We ran LC-ωPBE-D3(BJ)/SMD//B3LYP-D4 on Si(OH)3-SiH3 + HF + AcOH (aqueous Si–Si cleavage, Si cluster model) (3 further explicit waters, etchant at 1 mol/L, its parts already together, associative path) (remark: this method missed its lab check) and found that its Gibbs energy barrier at 25 °C (largest rise from the reactants or any minimum reached first) is 87.4 kJ/mol and its log10 of the Eyring rate per bond in s⁻¹ (25 °C, 1 mol/L of preassociated etchant) is -2.5.